Simulation summary

crystal	system	functional	remark	initial-state oxygen 1s core-electron binding energy minus its mean value in the film without defects [eV]	ΔEB(O 1s, initial state) with respect to the same site in the defect-free cell [eV]
reduced-density amorphous InGaZnO₄ (ρ = 4.75 g cm⁻³)	O atom (bonded to 3 In; to 4 In without the defect; 3.54 Å from the defect) at interstitial H (charge -1; as a hydroxyl; nearest metals Zn at 2.5 Å, In at 2.7 Å, In at 2.7 Å, Ga at 2.9 Å and Ga at 3.6 Å)	r2SCAN	not checked against measurements; a learned potential made the glass; it may ionize in a larger cell; metals trap two of the electrons, and in HSE06 such forms are almost never as stable as charge +1; without the cell's charged background, about 0.2 eV higher per unit of positive charge; with the core hole its sign may differ	-0.17	-0.36
amorphous indium gallium oxide with an atomic In:Ga ratio of 1:1	O atom (of a hydroxyl; neighbours In at 2.17 Å (which has 5 O), In at 2.34 Å (6 O), In at 2.59 Å (7 O); H at 0.980 Å; 0.98 Å from the defect) at interstitial H (charge +1; as a hydroxyl; nearest metals In at 2.7 Å, In at 2.7 Å, In at 2.9 Å, Ga at 2.9 Å and In at 3.0 Å)	r2SCAN	not checked against measurements; a learned potential made the glass; without the cell's charged background, about 0.2 eV higher per unit of positive charge; with the core hole its sign may differ	0.64	1.32